Simulation summary

Al_In + F near the interface of amorphous HfO2 on amorphous In2O3, z = 0.3 Å into amorphous In2O3, with z = 0 at interface 1; r2SCAN meta-GGA (remark: one site in one model; the glass itself may hold the carrier; the passivant doesn't stay bonded at the defect; its depth differs with its charge; the same calculation in HSE06 missed its lab check); transition level above valence band of amorphous In2O3 (0/-1) 0.25 eV